Computed values

crystal & case & theory & remark & result \\
\hline
unsupported (011) nanosheet comprising 3 cationic layers of orthorhombic Pca21-ZrO$_{2}$ & polar axis c, bare, faces named by its polarization as cut & r2SCAN+rVV10 & this method missed its lab check; the film left that phase as it relaxed, and what it became depends on the search & interlayer relaxation between cation layers 1 and 2 relative to the bulk (numbered from the positive polar surface) -1.3 %; interlayer relaxation between cation layers 2 and 3 relative to the bulk (numbered from the positive polar surface) -11.7 % \\
unsupported (101) nanosheet comprising 8 cationic layers of orthorhombic Pca21-HfO$_{2}$ & polar axis c, at -3% biaxial strain, with 1 × (OH⁻ added on the positive face and H⁺ added on the negative face) per 34 Å² cell & r2SCAN+rVV10 & not checked against measurements & interlayer relaxation between cation layers 1 and 2 relative to the bulk (numbered from the positive polar surface) -8.0 %; interlayer relaxation between cation layers 2 and 3 relative to the bulk (numbered from the positive polar surface) -1.2 %; interlayer relaxation between cation layers 3 and 4 relative to the bulk (numbered from the positive polar surface) 0.2 %; interlayer relaxation between cation layers 4 and 5 relative to the bulk (numbered from the positive polar surface) 0.1 %; interlayer relaxation between cation layers 5 and 6 relative to the bulk (numbered from the positive polar surface) -1.3 %; interlayer relaxation between cation layers 6 and 7 relative to the bulk (numbered from the positive polar surface) 4.4 % \\
a free-standing (100) film of 2 cation layers cut from θ (C2/m) Al2O3 & indexed on a 11.8 × 2.9 × 5.6 Å cell, bare & r2SCAN+rVV10 & this method missed its lab check & relative change in interlayer spacing from the bulk value for cation layers 1 and 2 (layer 1 at the surface, mean of the two faces) -0.5 % \\
self-standing TiO$_{2}$(111) film of 5 cationic layers derived from the bulk brookite structure & indexed on a 9.2 × 5.4 × 5.1 Å cell, bare & r2SCAN+rVV10 & this method missed its lab check & relative change in interlayer spacing from the bulk value for cation layers 1 and 2 (layer 1 at the surface, mean of the two faces) -0.4 %; relative change in interlayer spacing from the bulk value for cation layers 2 and 3 (layer 1 at the surface, mean of the two faces) 0.3 % \\
unsupported (010) nanosheet comprising 2 cationic layers of orthorhombic Pca21-Hf$_{0.5}$Zr$_{0.5}$O$_{2}$ & polar axis c, Hf and Zr in alternate planes, with 2 H2O taken up on each face per 27 Å² cell & r2SCAN+rVV10 & not checked against measurements & relative change in interlayer spacing from the bulk value for cation layers 1 and 2 (layer 1 at the surface, mean of the two faces) -1.3 % \\
free-standing (110) film of 3 cation layers cut from zinc blende (F-43m) GaN & indexed on a 4.5 × 4.5 × 4.5 Å cell, bare & r2SCAN+rVV10 & this method missed its lab check & relative change in interlayer spacing from the bulk value for cation layers 1 and 2 (layer 1 at the surface, mean of the two faces) -10.0 % \\
16-cation-layer free-standing (110) slab of NaCl-type AlN (Fm-3m) & bare & r2SCAN+rVV10 & this method missed its lab check & relative change in interlayer spacing from the bulk value for cation layers 1 and 2 (layer 1 at the surface, mean of the two faces) -15.6 %; relative change in interlayer spacing from the bulk value for cation layers 2 and 3 (layer 1 at the surface, mean of the two faces) 9.0 %; relative change in interlayer spacing from the bulk value for cation layers 3 and 4 (layer 1 at the surface, mean of the two faces) -3.5 %; relative change in interlayer spacing from the bulk value for cation layers 4 and 5 (layer 1 at the surface, mean of the two faces) 1.7 %; relative change in interlayer spacing from the bulk value for cation layers 5 and 6 (layer 1 at the surface, mean of the two faces) -0.7 %; relative change in interlayer spacing from the bulk value for cation layers 6 and 7 (layer 1 at the surface, mean of the two faces) 0.4 % \\